According to DFT (PBEsol), Hf2NbN3 (P-3m1) (+4.5% uniaxial strain along [0001]) (remark: doubtful) has a strain energy per atom of 22.22 meV per atom.